DFT results

monoclinic C$_5$HfZr$_5$ in C2/m was studied in DFT (r2SCAN), where its electrons per atom (filled shells, Hf 5d) equals 2.8, its electrons per atom (filled shells, Zr 4d) equals 2.8, its electrons per atom (filled shells, C 2p) equals 3.3 and its band centre from the Fermi level (filled shells, C 2p) equals -2.86 eV.